Simulation summary

HSE06 hybrid DFT gives ordered MgSn0.5Ge0.5Se3 (space group R3) a mean atomic volume of 23 Å3/atom. r2SCAN meta-GGA gives Sb2ScAlO6 (space group R3m) a mean high-frequency relative permittivity of 4.525, a polarization-averaged long-wavelength refractive index of 2.127 and an optical birefringence (extraordinary minus ordinary) of -0.097. PET-OMat-S (machine-learned potential) predicts that ordered K0.5Na0.5CuBr2 (space group I222) has a compression modulus of 10 GPa. DFT (PBEsol) gives In2SnTeO8 (space group Cmmm) (at 2 GPa) a wavenumber of the lowest-lying optical phonon at the Brillouin zone centre (negative if imaginary) of 68.06 cm⁻¹. DFT-LDA gives La3LuS4 (space group Cmmm) a density of states within about 0.2 eV of the Fermi energy of 0.476 states/eV per atom. rVV10 gives AlPS3 (space group C2/m) a largest normal-mode wavenumber at the simulation cell's Brillouin-zone center of 492.3 cm⁻¹. DFT (PBEsol) gives CaAgZn2 (space group R-3m) a bulk resistivity × MFP, directional mean of 11.15 10⁻¹⁶ Ω m², a ρλ figure of merit for basal-plane transport of 9.682 10⁻¹⁶ Ω m², a ρλ along the c-axis of 15.99 10⁻¹⁶ Ω m², a VRH Poisson's ratio of 0.305, an isotropic aggregate VP of 3.639 km s⁻¹ and a vt (polycrystal) of 1.928 km s⁻¹. SevenNet-l3i5 (machine-learned potential) gives PdIrGe2 (space group Pmc21) a mean atomic volume of 16 Å3/atom.